When a recoiling O atom in HfO2 (monoclinic baddeleyite structure, axes a < b < c, β = 99°, bonded to 3 Hf, 192-atom cell at 0 K, kicked about 3° off the line of one of its bonds, away from that neighbour, 33° from pointing at a bonded neighbour, 112° from the c axis, on a line that passes 1.0 Å from the O atom 2.3 Å ahead, one trajectory after a recoil of 29.7 eV) is calculated with HSE06 on r2SCAN geometries (remark: not checked against measurements), the stored energy of the relaxed damage is 4.96 eV.
We ran r2SCAN molecular dynamics on a PKA on the Mg sublattice of MgO (magnesium oxide) (Fm3̄m) (184-atom cell, T = 0 K, struck atom bound to 6 O atoms, initial momentum tilted about 3° from [111] and 52° from the direction of a bonding partner, O atom 3.6 Å forward along the recoil axis at a lateral offset of 0.2 Å) (remark: not checked against measurements) and found that its total formation energy of the relaxed defects left by a recoil of 67.5 eV is 10.05 eV and its total formation energy of the relaxed defects left by a recoil of 74 eV is 10.05 eV.
When a PKA on the N sublattice of Si₃N₄ (silicon nitride) (β-Si₃N₄ lattice, site on a triad axis, 3-fold coordinated by Si, cell size 182 atoms, temperature 0 K, recoil misaligned from [0001] by ca. 3° and aimed 87° off a bonded neighbour, N atom at a lateral offset of 0.1 Å and a forward distance of 2.9 Å) is calculated with r2SCAN molecular dynamics (remark: not checked against measurements), the total formation energy of the relaxed defects left by a recoil of 17.2 eV is 10.86 eV.
We ran PBEsol on r2SCAN geometries on a recoiling Si atom in SiGe (F-43m) (bonded to 4 Ge, 144-atom cell at 0 K, kicked along [0.27 -0.77 1], 48° from pointing at a bonded neighbour, on a line that passes 1.0 Å from the Si atom 3.8 Å ahead, one trajectory after a recoil of 11.9 eV) (remark: not checked against measurements) and found that its stored energy of the relaxed damage is 5.49 eV.
We ran DFT (r2SCAN) on a PKA on the O sublattice of Al₂O₃ (alumina) (corundum structure, PKA coordinated by 4 Al, 190-atom supercell, T = 0 K, recoil direction about 3° from [1̄010] and 48° from the direction to a bonded neighbor, impact parameter 0.1 Å with the O atom 2.5 Å ahead, single trajectory at a PKA energy of 22.6 eV) (remark: not checked against measurements) and found that its stored energy of the relaxed damage is 11.20 eV.
We ran RPBE on r2SCAN geometries on a PKA on the O sublattice of SiO₂ (silica) (α-quartz structure, PKA coordinated by 2 Si, 180-atom supercell, T = 0 K, recoil direction ~3° from [0001̄] and 45° from the direction to a bonded neighbor, impact parameter 1.2 Å to the Si atom 1.1 Å ahead, single trajectory at a PKA energy of 20.6 eV) (remark: not checked against measurements) and found that its stored energy of the relaxed damage is 9.17 eV.
We ran RPBE on r2SCAN geometries on a PKA on the O sublattice of Si₂N₂O (disilicon dinitride oxide) (sinoite lattice with c < b < a, 2-fold Si-coordinated site, cell size 200 atoms, temperature 0 K, knock-on direction ca. 3° from antiparallel to a site-to-neighbour bond, 29° off the vector to a bonded neighbour, 99° off the c axis, N atom 2.7 Å ahead with a lateral offset of 0.5 Å, one simulation with 20.6 eV transferred to the struck atom) (remark: not checked against measurements) and found that its stored energy of the relaxed damage is 7.99 eV.
We ran r2SCAN molecular dynamics on a PKA on the N sublattice of AlN (aluminum nitride) (P6₃mc) (wurtzite (B4), 4-fold coordinated by Al, 192-atom box at 0 K, initial momentum tilted about 3° from [101̄0] and 59° from the bond vector toward a neighbor, with the Al atom 3.6 Å ahead lying 0.5 Å off the recoil axis) (remark: not checked against measurements) and found that its total formation energy of the relaxed defects left by a recoil of 15.7 eV is 9.44 eV and its total formation energy of the relaxed defects left by a recoil of 17.2 eV is 8.87 eV.